RPBE+D3 predicts that the tellurium(VI) oxide(100) surface (Pnma) (film thickness 13.2 Å) has an E_vac − E_CBM of 8.37 eV. PBE+D3 predicts that a sheet of BN has an E_vac − E_CBM of 1.21 eV. PBE+D3(BJ) gives a 2D slab of ordered AlSe0.5S0.5 (P6_3mc) (2 ML) (remark: doubtful) an E_vac − E_CBM of 4.14 eV. LAK gives the (100) surface of matlockite PbFCl (P4/nmm) (10.0 Å film) an E_vac − E_CBM of 2.43 eV.